Calculated properties

crystal  system  method  remark  mole fraction at the temperature giving a vapor pressure of 1 Torr
gaseous Al2(C11H23NO3)2(Me)2 in the saturated vapor over solid Al2(C11H23NO3)2(Me)2 (C11H23NO3 has SMILES COCCN(CC(C)(C)[O-])CC(C)(C)[O-])  molecular crystal, space group P-1, Z = 1 in the primitive cell  rev-vdW-DF2  this method missed its lab check on differences between like compounds; melting and decomposition are ignored; this method overstates metal-organics' vapor pressures, on average over tenfold; this functional's sublimation energies depend on the pseudopotentials  0.97
gaseous Cd2(C7H14NS2)4 in the saturated vapor over solid Cd2(C7H14NS2)4 (C7H14NS2 has SMILES CC(C)N(C(=S)[S-])C(C)C)  molecular solid, P21/c, 2 f.u. per primitive cell  r²SCAN-D4//rev-vdW-DF2  the same calculation in rev-vdW-DF2 missed its lab check on differences between like compounds; melting and decomposition are ignored; this method overstates metal-organics' vapor pressures, on average over tenfold  3.6e-05
gaseous BiF5 in the saturated vapor over solid BiF5  chain structure, space group I4/m, 1 formula unit per primitive cell  PBE0-D4//rev-vdW-DF2  the same calculation in rev-vdW-DF2 missed its lab check on differences between like compounds; melting and decomposition are ignored; the crystal's bond lengths may be wrong, to judge by measurements  0.42
gaseous Fe2(C4H14NSi2)4 in the saturated vapor over solid Fe2(C4H14NSi2)4 (C4H14NSi2 has SMILES C[SiH](C)[N-][SiH](C)C)  molecular crystal, space group P-1, Z = 1 in the primitive cell  PBE0-D4//rev-vdW-DF2  the same calculation in rev-vdW-DF2 missed its lab check on differences between like compounds; melting and decomposition are ignored; this method overstates metal-organics' vapor pressures, on average over tenfold; the crystal's bond lengths may be wrong, to judge by measurements  0.79
gaseous Ga2(C6H14NO)2(Me)4 in the saturated vapor over solid Ga2(C6H14NO)2(Me)4 (C6H14NO has SMILES CC(C)N([O-])C(C)C)  P-1 molecular crystal, 1 f.u. per primitive unit cell, hypothetical packing using the Al analogue as template  rev-vdW-DF2  this method missed its lab check on differences between like compounds; melting and decomposition are ignored; this method overstates metal-organics' vapor pressures, on average over tenfold; this functional's sublimation energies depend on the pseudopotentials  0.42
gaseous AlC12H25N2 in the saturated vapor over solid Al2(C8H15N2)2(Et)4 (C8H15N2 has SMILES CCC(C)N=C1CCC[N-]1)  molecular solid, P21/c, 2 f.u. per primitive cell  r²SCAN+rVV10//rev-vdW-DF2  the same calculation in rev-vdW-DF2 missed its lab check on differences between like compounds; melting and decomposition are ignored  1